{"formula": "HfTiN", "sg": "P-421m", "case": "2:2 superlattice", "xc": "SevenNet-l3i5 (machine-learned potential)", "formation energy [eV/atom]": -1.28}
{"formula": "Ga3SbPAs", "sg": "Pmm2", "case": "1 + 1 superlattice", "xc": "DFT (PBEsol)", "formation energy [eV/atom]": -0.23}
{"formula": "antifluorite Rb2Se", "sg": "Fm-3m", "xc": "DFT (PBE)", "formation energy [eV/atom]": -1.07}
{"formula": "RbLaHfZrO6", "sg": "Amm2", "case": "2:2 superlattice", "xc": "DFT (PBEsol)", "remark": "doubtful: it includes the strain energy of another functional's geometry", "formation energy [eV/atom]": -3.41}
{"formula": "wurtzite indium antimonide", "xc": "AM05", "remark": "doubtful: it includes the strain energy of another functional's geometry", "formation energy [eV/atom]": -0.10, "measured": "InSb (F-43m): formation enthalpy = -30.5 kJ/mol, or -0.158 eV/atom (298.15 K)"}
{"formula": "WMoS4", "sg": "P-6m2", "xc": "AM05", "remark": "doubtful: it includes the strain energy of another functional's geometry", "formation energy [eV/atom]": -0.85}
{"formula": "BaSrZr2O6", "sg": "P4/mmm", "xc": "LAK", "remark": "doubtful: it includes the strain energy of another functional's geometry", "formation energy [eV/atom]": -3.63}
{"formula": "TiPtSi2", "sg": "Pmn21", "xc": "DFT (PBEsol)", "formation energy [eV/atom]": -0.67}